First-principles data

r2SCAN predicts that rhombohedral Cu3LaSe3 in R-3 has a magnitude of the Cu quadrupole coupling constant of 5.16 MHz, a frequency of the uppermost Cu NQR line of 2.87 MHz, a V_zz at the Se nucleus of 2.47 ×10²¹ V/m² and a selenium electric field gradient (EFG) asymmetry parameter of 0.70.

r2SCAN gives tetragonal CrIr2Ru in P4/mmm a magnitude of the Ru quadrupole coupling constant of 20.3 MHz and a frequency of the uppermost Ru NQR line of 6.08 MHz.

r2SCAN predicts that tetragonal Ge2Ta2Ti in P4/mbm has a magnitude of the Ta quadrupole coupling constant of 327 MHz, a frequency of the uppermost Ta NQR line of 63.4 MHz, a V_zz at the Ge nucleus of 5.60 ×10²¹ V/m², a germanium electric field gradient (EFG) asymmetry parameter of 0.10, a magnitude of the Ge quadrupole coupling constant of 26.5 MHz and a frequency of the uppermost Ge NQR line of 4.42 MHz.

r2SCAN predicts that NiAsS in P21/c has a magnitude of the As quadrupole coupling constant of 148 MHz, a frequency of the uppermost As NQR line of 75.6 MHz, a V_zz at the S nucleus of 7.69 ×10²¹ V/m², a sulfur electric field gradient (EFG) asymmetry parameter of 0.49, a magnitude of the S quadrupole coupling constant of 12.9 MHz and a frequency of the uppermost S NQR line of 6.70 MHz.

r2SCAN+rVV10 gives C5H5CuIN3O2 in P21/c a magnitude of the I quadrupole coupling constant of 424 MHz and a frequency of the uppermost I NQR line of 119 MHz.

r2SCAN predicts that hexagonal B2Ba3O12Ti3 in P-62m has a magnitude of the Ti quadrupole coupling constant of 29.7 MHz, a frequency of the uppermost Ti NQR line of 6.33 MHz, a V_zz at the B nucleus of 2.37 ×10²¹ V/m², a boron electric field gradient (EFG) asymmetry parameter of 0.00, a magnitude of the B quadrupole coupling constant of 2.33 MHz and a frequency of the uppermost B NQR line of 1.16 MHz.

r2SCAN gives orthorhombic AsPd2Sr in Pnma a magnitude of the As quadrupole coupling constant of 65.2 MHz and a frequency of the uppermost As NQR line of 37.2 MHz.

r2SCAN+U+rVV10 predicts that triclinic C4H14N2O10Te2V2 in P-1 has a magnitude of the V quadrupole coupling constant of 2.89 MHz, a frequency of the uppermost V NQR line of 0.582 MHz, a V_zz at the Te nucleus of -52.5 ×10²¹ V/m² and a tellurium electric field gradient (EFG) asymmetry parameter of 0.02.

r2SCAN+rVV10 gives monoclinic MoNbTe4 in C2/m a magnitude of the Mo quadrupole coupling constant of 4.11 MHz and a frequency of the uppermost Mo NQR line of 1.23 MHz.

r2SCAN+U predicts that monoclinic CrMgO6Si2 in C2/c has a magnitude of the Cr quadrupole coupling constant of 29.7 MHz, a frequency of the uppermost Cr NQR line of 14.9 MHz, a V_zz at the Si nucleus of -3.86 ×10²¹ V/m² and a silicon electric field gradient (EFG) asymmetry parameter of 0.46.

r2SCAN gives tetragonal AuCoZr4 in P4/mcc a magnitude of the Co quadrupole coupling constant of 5.40 MHz and a frequency of the uppermost Co NQR line of 1.16 MHz.

r2SCAN predicts that tetragonal Bi2NiSc4 in I4/mcm has a magnitude of the Ni quadrupole coupling constant of 20.6 MHz, a frequency of the uppermost Ni NQR line of 10.3 MHz, a V_zz at the Bi nucleus of 21.2 ×10²¹ V/m², a bismuth electric field gradient (EFG) asymmetry parameter of 0.06, a magnitude of the Bi quadrupole coupling constant of 217 MHz and a frequency of the uppermost Bi NQR line of 36.1 MHz.

r2SCAN predicts that orthorhombic TaVW14 in Cmmm has a magnitude of the V quadrupole coupling constant of 1.12 MHz and a frequency of the uppermost V NQR line of 0.231 MHz.

r2SCAN predicts that orthorhombic Ga2MnSc8 in Immm has a magnitude of the Ga quadrupole coupling constant of 16.6 MHz and a frequency of the uppermost Ga NQR line of 9.37 MHz.

r2SCAN+U gives monoclinic Ac2CrMgO6 in P2_1/c a magnitude of the Cr quadrupole coupling constant of 33.3 MHz, a frequency of the uppermost Cr NQR line of 16.7 MHz, a V_zz at the Ac nucleus of -4.25 ×10²¹ V/m² and an actinium electric field gradient (EFG) asymmetry parameter of 0.74.

r2SCAN+U gives beta-BaO7Si2V a magnitude of the V quadrupole coupling constant of 13.7 MHz, a frequency of the uppermost V NQR line of 2.94 MHz, a V_zz at the Si nucleus of -1.75 ×10²¹ V/m² and a silicon electric field gradient (EFG) asymmetry parameter of 0.64.

r2SCAN predicts that trigonal Au2Ga2LaZn in P-3m1 has a magnitude of the Zn quadrupole coupling constant of 1.59 MHz, a frequency of the uppermost Zn NQR line of 0.478 MHz, a V_zz at the Ga nucleus of 3.25 ×10²¹ V/m², a gallium electric field gradient (EFG) asymmetry parameter of 0.00, a magnitude of the Ga quadrupole coupling constant of 13.5 MHz and a frequency of the uppermost Ga NQR line of 6.73 MHz.

r2SCAN+U+rVV10 predicts that hexagonal NiO2 in P6_3/mmc has a magnitude of the O quadrupole coupling constant of 2.47 MHz and a frequency of the uppermost O NQR line of 0.742 MHz.

r2SCAN gives Ac3UO6Cl3 in P63/m a magnitude of the O quadrupole coupling constant of 0.730 MHz, a frequency of the uppermost O NQR line of 0.206 MHz, a V_zz at the Cl nucleus of -1.96 ×10²¹ V/m², a chlorine electric field gradient (EFG) asymmetry parameter of 0.48, a magnitude of the Cl quadrupole coupling constant of 3.87 MHz and a frequency of the uppermost Cl NQR line of 2.01 MHz.

r2SCAN predicts that tetragonal CoGa7La2 in P-4m2 has a magnitude of the Co quadrupole coupling constant of 58.2 MHz and a frequency of the uppermost Co NQR line of 12.5 MHz.

r2SCAN predicts that trigonal IrO6PtZn in P-31c has a magnitude of the O quadrupole coupling constant of 6.16 MHz and a frequency of the uppermost O NQR line of 1.79 MHz.

r2SCAN+U predicts that monoclinic B5CoLaO10 in P2_1/c has a magnitude of the Co quadrupole coupling constant of 74.2 MHz and a frequency of the uppermost Co NQR line of 14.4 MHz.

r2SCAN gives NiSbP in P21/c a magnitude of the Sb quadrupole coupling constant of 97.4 MHz, a frequency of the uppermost Sb NQR line of 27.3 MHz, a V_zz at the P nucleus of 3.67 ×10²¹ V/m² and a phosphorus electric field gradient (EFG) asymmetry parameter of 0.30.

r2SCAN+rVV10 predicts that orthorhombic Ba2GaN in Pnma has a magnitude of the N quadrupole coupling constant of 0.490 MHz and a frequency of the uppermost N NQR line of 0.442 MHz.